Computed values

Within r²SCAN, B substituting for Si at the (211) twin boundary in C11b WSi₂ (substituting on the most open Si site, one solute atom per 0.85 nm²) (remark: not checked against measurements) is found to have an energy of the segregated solute minus that of the solute on a substitutional site in bulk WSi₂ of -0.21 eV.